[DFT (r2SCAN)] tetragonal V3Fe2 (P4/mmm, tetragonal) (remark: doubtful): magnetic moment per atom = 0.3 μB per atom
[PBEsol+SOC] tetragonal PrFeSi (100) surface (P4/nmm, tetragonal), film 4.0 angstroms in thickness (remark: doubtful): magnetic moment per atom = 0.3 μB per atom
[r²SCAN+rVV10] monoclinic Mn2SbVO6 (010) surface (P21/c, monoclinic), film 5.4 angstroms in thickness (remark: not the ground state): magnetic moment per atom = 1.0 μB per atom
[DFT (r2SCAN)] Fe8Sn (I4/mmm), (001) surface, 3.6 Å film: magnetic moment per atom = 2.6 μB per atom
[DFT (r2SCAN)] hexagonal VSn2 (0001) surface (P6422, hexagonal), film 7.3 angstroms in thickness: magnetic moment per atom = 1.0 μB per atom
[DFT (PBEsol)] NiFe2Se4 (C2/m), (001) surface, 5.2 Å film: magnetic moment per atom = 0.0 μB per atom
[DFT (PBEsol)] FeNi2 (I4/mmm), (110) surface, 7.0 Å film: magnetic moment per atom = 1.3 μB per atom
[rMS-RPBEl] tetragonal manganese(II) oxide (MnO) (P42/mmc, tetragonal): magnetic moment per atom = 1.8 μB per atom
[PBEsol+SOC] tetragonal EuCuOSe (P4/nmm, tetragonal): magnetic moment per atom = 1.5 μB per atom
[hybrid DFT (HSE06)] rhombohedral CoNiCu2 (11-20) surface (R-3m, rhombohedral), film 3.7 angstroms in thickness (remark: doubtful: the cells may be in different spin or electronic states, so their differences needn't come from the stated change): magnetic moment per atom = 0.7 μB per atom
[DFT-LDA] tetragonal MoRh2Co (100) surface (I4/mmm, tetragonal), film 3.8 angstroms in thickness: magnetic moment per atom = 0.4 μB per atom
[DFT (PBEsol)] trigonal CsAgRuCl6 (P312, trigonal): magnetic moment per atom = 0.2 μB per atom